First-principles data

Formula  Space group  System  Theory  Seebeck coefficient at 900 K (doping 1e+18 per cm³) [μV/K]  Seebeck coefficient at 900 K (doping 1e+19 per cm³) [μV/K]  Seebeck coefficient at 900 K (doping 1e+20 per cm³) [μV/K]  Seebeck coefficient at 900 K (doping 1e+21 per cm³) [μV/K]
IrAsS  Pca2₁  free carriers (electrons)  HSE06 + SOC  -586  -389  -204  -101